Formula, Symmetry, Functional, ⟨d⟩ from the Zr site to its 6 NNs [angstrom]
Zr4Se5S3, Pm, r2SCAN+D3(BJ), 2.642
monoclinic Hf3ZrS6Se2, C2/m, r2SCAN+rVV10, 2.567
monoclinic ZrSnSe2Te2, P2/m, rVV10, 2.807
monoclinic ZrTaSnS6, Cm, r2SCAN+rVV10, 2.566